Computed values

Cu$_2$HgGeSeS$_3$ (010) surface (Cm) by r²SCAN -> surface energy per unit area 0.51 J m-2
CaHf(BO$_3$)$_2$ (01$\bar{1}$2) surface (R$\bar{3}$) by r²SCAN -> surface energy per unit area 0.81 J m-2